Calculated properties

## Ba₂Ag₄CuGe₃ (P-4m2), +1% biaxial strain in the (001) plane
PBEsol results
remark: doubtful
DOS near EF (about ±0.2 eV): 0.410 states/eV per atom

## TiNi₃ (P6₃/mmc)
LAK results
DOS near EF (about ±0.2 eV): 0.295 states/eV per atom

## KZrCl₃ (P6₃/mmc)
PBEsol results
remark: doubtful
DOS near EF (about ±0.2 eV): 0.419 states/eV per atom

## AuAlO₂ (I-42d)
r2SCAN results
DOS near EF (about ±0.2 eV): 0.385 states/eV per atom